Computed values

| formula | system | method | remark | molecular adsorption energy (negative if bound) [eV] |
|---|---|---|---|---|
| clean Cu(111) | tetrakis(ethylmethylamido)hafnium adsorbed on a full inhibitor layer of butylphosphonic acid (bound by BuPO3H2 → PC4H10O3* + ½ H2; 5.4 per nm²), slab cell with a surface area of 1.48 nm² | optB88-vdW//r2SCAN+rVV10 | not checked against measurements | -0.83 |
| methylated amorphous SiO2 (a model of SiOCH), with 2.8 Si-CH3 and 1.4 OH per nm² | PCl3 adsorbed, 1.45 nm² cell | ωB97M-V//r2SCAN+rVV10 | not checked against measurements; one patch of a glass that a learned potential made; the slab may have a lower form | -0.58 |
| amorphous TiO2 with 4.1 OH per 100 Å² of surface | tetrakis(dimethylamido)titanium adsorbed, slab cell with a surface area of 1.46 nm² | rev-vdW-DF2//r2SCAN+rVV10 | not checked against measurements; one patch of a glass that a learned potential made | -1.49 |
| N-WF5* on amorphous Si3N4 (4.3 NH2 nm⁻², 4.3 NH nm⁻²) formed from WF6 and N-H* by HF elimination | H2 adsorbed, slab cell with a surface area of 1.16 nm² | HSE06-D3(BJ)//r2SCAN+rVV10 | not checked against measurements; one patch of a glass that a learned potential made; the precursor's own reaction is doubtful; the slab has a lower form | -0.10 |